{"compound": "monoclinic O₂Zr", "space_group": "P2₁/c", "system": "F-on-O substitution complexed with a Ge-on-Zr substitution, charge 0, spin 1/2, on the O site with 3 Zr at a mean 2.09 Å, about C1 symmetry, nucleus: Ge with 4 O at 1.83 to 2.23 Å, part of the defect and with the most spin", "method": "DD-PBE0 on HSE06 geometries", "remark": "this charge is never the stable one; the isotropic part lacks core polarization", "a_iso(⁷³Ge) [MHz]": -1108, "⁷³Ge axial hyperfine parameter b (defined by A∥ = a + 2b) [MHz]": -13.7}
{"compound": "zinc-blende SiGe", "space_group": "F-43m", "system": "Ga on Si's site next to interstitial H, an ordered alloy, charge -1, spin 1/2, about Cs symmetry, nucleus: Ge with 1 H at 1.72 Å, 2 Si at 2.36 Å and 1 Ga at 2.40 Å, 3.29 Å from the atom with the most spin", "method": "HSE06", "remark": "this charge is never the stable one; probably depends on the cell's size; the isotropic part lacks core polarization", "a_iso(⁷³Ge) [MHz]": -28.7, "⁷³Ge axial hyperfine parameter b (defined by A∥ = a + 2b) [MHz]": -8.88}
{"compound": "diamond-cubic Ge", "space_group": "Fd-3m", "system": "Co on a lattice site, at the measured lattice, charge 0, spin 1/2, about C3v symmetry, nucleus: Ge with 4 Ge at 2.44 to 2.45 Å, 6.17 Å from the atom with the most spin, mean of 3 alike", "method": "HSE06", "remark": "may be spin-contaminated; the isotropic part lacks core polarization", "a_iso(⁷³Ge) [MHz]": -9.50, "⁷³Ge axial hyperfine parameter b (defined by A∥ = a + 2b) [MHz]": -0.44}
{"compound": "tetragonal GeO₂", "system": "Ir-on-Ge substitution, charge +1, spin 1, about D2h symmetry, nucleus: Ge with 6 O at 1.85 to 1.92 Å, 2.94 Å from the atom with the most spin, mean of 2 alike", "method": "DD-PBE0 on HSE06 geometries", "remark": "the isotropic part lacks core polarization", "a_iso(⁷³Ge) [MHz]": 3.31, "⁷³Ge axial hyperfine parameter b (defined by A∥ = a + 2b) [MHz]": 0.06}
{"compound": "C", "space_group": "Fd-3m", "system": "B on C's site next to Ge on C's site, charge 0, spin 1/2, about C3v symmetry, nucleus: Ge with 3 C at 1.78 Å and 1 B at 1.86 Å, part of the defect, 1.86 Å from the atom with the most spin", "method": "r2SCAN on HSE06 geometries", "remark": "the isotropic part lacks core polarization", "a_iso(⁷³Ge) [MHz]": -45.7, "⁷³Ge axial hyperfine parameter b (defined by A∥ = a + 2b) [MHz]": -21.9}
{"compound": "diamond cubic Si", "space_group": "Fd-3m", "system": "Ge on a lattice site complexed with Se on a lattice site, charge +1, spin 1/2, about C3v symmetry, nucleus: Ge with 3 Si at 2.37 to 2.38 Å and 1 Se at 2.66 Å, part of the defect and with the most spin", "method": "PBEsol on HSE06 geometries", "remark": "probably depends on the cell's size; the isotropic part lacks core polarization", "a_iso(⁷³Ge) [MHz]": -4.98, "⁷³Ge axial hyperfine parameter b (defined by A∥ = a + 2b) [MHz]": -5.63}
{"compound": "cubic O₃Y₂", "system": "Ge-on-Y substitution complexed with the O vacancy, charge -2, spin 1/2, on the Y site with 6 O at a mean 2.28 Å, about C1 symmetry, nucleus: Ge with 1 O at 1.93 Å and 1 Y at 2.94 Å, part of the defect and with the most spin", "method": "PBEsol on HSE06 geometries", "remark": "the isotropic part lacks core polarization", "a_iso(⁷³Ge) [MHz]": -82.1, "⁷³Ge axial hyperfine parameter b (defined by A∥ = a + 2b) [MHz]": -28.1}
{"compound": "quartz (O₂Si)", "space_group": "P3₂21", "system": "Ge-on-Si substitution complexed with a S-on-O substitution, charge -1, spin 1/2, about C1 symmetry, nucleus: Ge with 3 O at 1.81 to 1.84 Å and 1 S at 2.39 Å, part of the defect and with the most spin", "method": "PBEsol on HSE06 geometries", "remark": "a lower, rearranged state exists; the isotropic part lacks core polarization", "a_iso(⁷³Ge) [MHz]": -684, "⁷³Ge axial hyperfine parameter b (defined by A∥ = a + 2b) [MHz]": -9.04}
{"compound": "beta-Ga2O3", "space_group": "C2/m", "system": "Ca on Ga's site next to Ge on Ga's site, charge +1, spin 1/2, on the Ga site with 4 O at a mean 1.84 Å and the Ga site with 6 O at a mean 2.00 Å, about C1 symmetry, nucleus: Ge with 4 O at 1.73 to 1.77 Å, part of the defect, 4.85 Å from the atom with the most spin", "method": "PBEsol on HSE06 geometries", "remark": "the isotropic part lacks core polarization", "a_iso(⁷³Ge) [MHz]": 0.03, "⁷³Ge axial hyperfine parameter b (defined by A∥ = a + 2b) [MHz]": -0.02}
{"compound": "wurtzite GaN", "space_group": "P6₃mc", "system": "Fe-on-Ga substitution complexed with a Ge-on-Ga substitution, charge +1, spin 5/2, about Cs symmetry, nucleus: Ge with 4 N at 1.88 Å, part of the defect, 3.2 Å from the atom with the most spin", "method": "PBEsol on HSE06 geometries", "remark": "the isotropic part lacks core polarization", "a_iso(⁷³Ge) [MHz]": -1.64, "⁷³Ge axial hyperfine parameter b (defined by A∥ = a + 2b) [MHz]": -0.15}